DFT results

formula & case & theory & remark & result \\
\hline
near-interface Ge dangling bond with two Si and one Ge back-bonds at SiO2 on strain-relaxed Si0.5Ge0.5(001) & 0.9 Å into the Si0.5Ge0.5 from interface 1, total charge 0, reaction: Ge-H → H in one of that atom's back bonds & HSE06 + transition-state theory with a kT/h prefactor & one path at one site in one model; this method missed its lab check & order of magnitude, log10(k/s⁻¹), of the forward rate with zero-point vibrational energy correction at 125 °C -7.3; order of magnitude, log10(k/s⁻¹), of the forward rate with zero-point vibrational energy correction at 400 °C 1.2 \\
As dangling bond (back-bonds to one As, one Ga and one In) near Al2O3 on In0.5Ga0.5As(001) with an As-terminated surface & 1.3 Å into the In0.5Ga0.5As from interface 1, the upper As-terminated (001) face of In0.5Ga0.5As against Al2O3, total charge 0, reaction: As-H + NH3 → As-NH2 + H2 & RPBE + transition-state theory with a kT/h prefactor & one path at one site in one model; may include a change elsewhere in the stack; not checked against measurements & order of magnitude, log10(k/s⁻¹), of the forward rate with zero-point vibrational energy correction at 125 °C -8.9; order of magnitude, log10(k/s⁻¹), of the forward rate with zero-point vibrational energy correction at 400 °C 0.3; log10(k_reverse [s⁻¹]) at 125 °C, incl. ZPE 0.3; log10(k_reverse [s⁻¹]) at 400 °C, incl. ZPE 5.7 \\
O vacancy near the interface of SiO2 on the polar faces of 4H-SiC & 5.6 Å into the amorphous SiO2 from interface 2, the C face, (000-1), of 4H-SiC against SiO2, total charge 0, reaction: Si-Si + H2O → Si-OH + H-Si & HSE06 + transition-state theory with a kT/h prefactor & one path at one site in one model; an end point may not be fully relaxed; not checked against measurements & order of magnitude, log10(k/s⁻¹), of the forward rate with zero-point vibrational energy correction at 125 °C -9.2; order of magnitude, log10(k/s⁻¹), of the forward rate with zero-point vibrational energy correction at 400 °C 0.0; log10(k_reverse [s⁻¹]) at 125 °C, incl. ZPE -24.9; log10(k_reverse [s⁻¹]) at 400 °C, incl. ZPE -9.2 \\
N dangling bond (backed by three Si) near the interface of Si3N4 on Si(111) & 5.2 Å into the amorphous Si3N4 from interface 1, total charge 0, reaction: N-H → bare N + H on a nearby anion & r2SCAN + transition-state theory with a kT/h prefactor & one path at one site in one model; not checked against measurements & order of magnitude, log10(k/s⁻¹), of the forward rate with zero-point vibrational energy correction at 125 °C 5.2; order of magnitude, log10(k/s⁻¹), of the forward rate with zero-point vibrational energy correction at 400 °C 8.6; log10(k_reverse [s⁻¹]) at 125 °C, incl. ZPE 8.6; log10(k_reverse [s⁻¹]) at 400 °C, incl. ZPE 10.6 \\
an O vacancy near the interface of HfO2/SiO2 on Si0.75Ge0.25(001) strained to Si & 0.3 Å into the Si0.75Ge0.25 from interface 1, the upper (001) face of Si0.75Ge0.25 against SiO2, total charge 0, reaction: Si-Si + H2S → Si-SH + H-Si & RPBE + transition-state theory with a kT/h prefactor & one path at one site in one model; an end point may not be fully relaxed; more than one step, with one saddle converged; not checked against measurements & order of magnitude, log10(k/s⁻¹), of the forward rate with zero-point vibrational energy correction at 125 °C -6.1; order of magnitude, log10(k/s⁻¹), of the forward rate with zero-point vibrational energy correction at 400 °C 1.9 \\
missing oxygen atom near the interface of o-HfO2(100) on a-SiO2 & 1.9 Å into the amorphous SiO2 from interface 1, total charge +1, reaction: Si-H-Si → Si-Si + H on a nearby anion & HISS + transition-state theory with a kT/h prefactor & one path at one site in one model; not checked against measurements & order of magnitude, log10(k/s⁻¹), of the forward rate with zero-point vibrational energy correction at 125 °C -9.7; order of magnitude, log10(k/s⁻¹), of the forward rate with zero-point vibrational energy correction at 400 °C -0.2; log10(k_reverse [s⁻¹]) at 125 °C, incl. ZPE -33.6; log10(k_reverse [s⁻¹]) at 400 °C, incl. ZPE -14.4 \\
N vacancy in the near-interface region of Si3N4 on polar-face Al0.25Ga0.75N & 0.8 Å into the Al0.25Ga0.75N from interface 2, the N face, (000-1), of Al0.25Ga0.75N against Si3N4, total charge +2, reaction: H in the N vacancy → the vacancy + H on a nearby anion & r2SCAN + transition-state theory with a kT/h prefactor & one path at one site in one model; not checked against measurements & order of magnitude, log10(k/s⁻¹), of the forward rate with zero-point vibrational energy correction at 125 °C -9.4; order of magnitude, log10(k/s⁻¹), of the forward rate with zero-point vibrational energy correction at 400 °C -0.1; log10(k_reverse [s⁻¹]) at 125 °C, incl. ZPE -26.5; log10(k_reverse [s⁻¹]) at 400 °C, incl. ZPE -10.1 \\
an O vacancy near the interface of Al2SiO5 on GaN(0001) & 1.1 Å into the amorphous Al2SiO5 from interface 2, the N face, (000-1), of GaN against Al2SiO5, total charge 0, reaction: among the atoms of the O vacancy + H2, a step that breaks Al-Si and H-H and forms Al-H, Al-H, Al-H, O-Si and Si-H & HSE06 + transition-state theory with a kT/h prefactor & one path at one site in one model; a more direct path may be much lower; not checked against measurements & order of magnitude, log10(k/s⁻¹), of the forward rate with zero-point vibrational energy correction at 125 °C -11.8; order of magnitude, log10(k/s⁻¹), of the forward rate with zero-point vibrational energy correction at 400 °C -1.5; log10(k_reverse [s⁻¹]) at 125 °C, incl. ZPE -13.4; log10(k_reverse [s⁻¹]) at 400 °C, incl. ZPE -2.4 \\
a Si dangling bond (backed by three O) near the interface of SiO2 on Si(001) (model 3) & 3.6 Å into the amorphous SiO2 from interface 2, total charge 0, reaction: Si-H + H2O → Si-OH + H2 & r2SCAN + transition-state theory with a kT/h prefactor & one path at one site in one model; not checked against measurements & order of magnitude, log10(k/s⁻¹), of the forward rate with zero-point vibrational energy correction at 125 °C -4.3; order of magnitude, log10(k/s⁻¹), of the forward rate with zero-point vibrational energy correction at 400 °C 3.0; log10(k_reverse [s⁻¹]) at 125 °C, incl. ZPE -15.5; log10(k_reverse [s⁻¹]) at 400 °C, incl. ZPE -3.7 \\
In dangling bond with two P and one O back bonds near the interface between Al2O3 and In-terminated InP(001) & 0.4 Å into the InP from interface 2, the lower cation-terminated (001) face of InP against Al2O3, total charge 0, reaction: In-H → H in one of that atom's back bonds & HSE06 + transition-state theory with a kT/h prefactor & one path at one site in one model; the bonds that change differ from those named; not checked against measurements & order of magnitude, log10(k/s⁻¹), of the forward rate with zero-point vibrational energy correction at 125 °C -1.8; order of magnitude, log10(k/s⁻¹), of the forward rate with zero-point vibrational energy correction at 400 °C 4.4 \\
intact Si-N bond near the Si4O5N2/Si interface on the (001) face & 0.9 Å into the Si from interface 1, total charge 0, reaction: Si-N + H2O → Si-OH + H-N & HSE06 + transition-state theory with a kT/h prefactor & one path at one site in one model; the bonds that change differ from those named; not checked against measurements & order of magnitude, log10(k/s⁻¹), of the forward rate with zero-point vibrational energy correction at 125 °C -35.8; order of magnitude, log10(k/s⁻¹), of the forward rate with zero-point vibrational energy correction at 400 °C -15.6; log10(k_reverse [s⁻¹]) at 125 °C, incl. ZPE -16.9; log10(k_reverse [s⁻¹]) at 400 °C, incl. ZPE -4.5 \\
V_O near the HfO2/GaN(0001) interface & 1.5 Å into the amorphous HfO2 from interface 2, the N face, (000-1), of GaN against HfO2, total charge +1, reaction: H in the O vacancy → the vacancy + H on a nearby anion & r2SCAN + transition-state theory with a kT/h prefactor & one path at one site in one model; not checked against measurements & order of magnitude, log10(k/s⁻¹), of the forward rate with zero-point vibrational energy correction at 125 °C -11.0; order of magnitude, log10(k/s⁻¹), of the forward rate with zero-point vibrational energy correction at 400 °C -1.0; log10(k_reverse [s⁻¹]) at 125 °C, incl. ZPE 10.5; log10(k_reverse [s⁻¹]) at 400 °C, incl. ZPE 11.7 \\